the first intermediate in the aqueous cleavage of the Ga-N bond of GaCl2(H2O)-NHGa(OH)2(H2O) (a cluster model of GaN) by HF2⁻, 3 further explicit waters, etchant at 1 mol/L, a path on which the metal first binds the new group; at this point: with the bond whole and a new group other than water on the metal | B3LYP-D4/C-PCM | Ga-N distance (bond to the leaving group) 1.983 Å | Ga-F distance (new bond) 1.852 Å | angle between the new bond and the bond to the leaving group 125 degrees